Computed values

According to r2SCAN meta-GGA, ordered In0.25Ga0.75P0.5As0.5 in Pm (remark: without LO-TO splitting) has a top zone-centre optical mode of 350 cm⁻¹.